Calculated properties

| Formula | Space group | System | Method | Energy relative to the unstrained structure [meV/atom] | Shearing stress [GPa] |
|---|---|---|---|---|---|
| tetragonal AgInGa₄S₄Se₄ | P-42m | under +2.25% shear between [110] and [001] | PET-OMAD-S (machine-learned potential) | 0.742 | 0.460 |